First-principles data

O-covered Mo(110) (0.50 ML, threefold sites, 2×1), Cl atom (in Cl3Ti; bonded to Ti, and to 2 Mo of the surface) of the adsorbed product of the step TiCl4 → TiCl3* + Cl*, coverage 0.89 per nm²; r2SCAN+rVV10 (remark: the product may have lower forms); bond length Cl-Ti: 2.51 Å; shortest bond length Cl-Mo (to the surface): 2.56 Å; longest bond length Cl-Mo (to the surface): 2.80 Å; height above the adsorbate-free surface's top heavy atom: 1.2 Å
Rh(111) (clean surface), Cl atom (bonded to Ti, and to Rh of the surface; one of 2 alike) of intact adsorbed TiCl4, coverage 1.01 per nm²; r2SCAN+rVV10; bond length Cl-Ti: 2.39 Å; bond length Cl-Rh (to the surface): 2.46 Å; height above the adsorbate-free surface's top heavy atom: 2.5 Å